| Formula | Space group | System | Method | Lowest optical phonon at the zone centre (negative if imaginary) [cm⁻¹] |
|---|---|---|---|---|
| La2ScAlO6 | P-6m2, no. 187 | at the lattice parameters of Y2ScAlO6 | DFT-PBEsol | 84.81 |